Simulation summary

Q: What does r²SCAN give for the recoil ejection of Cl from the surface of H/Si(110) (initially one H atop each surface Si) with 0.8 × 10¹⁴ cm⁻² of added HCl (Cl bonded to 1 surface Si atom and 0.85 Å lower than the highest atom, initial velocity along the outward normal, 1.25 nm² supercell, T = 0 K) (remark: Bader's method divides the host's own bonds unreliably)?
A: The avg. Bader charge (bonded Si neighbors, pre-kick) is 0.57 e.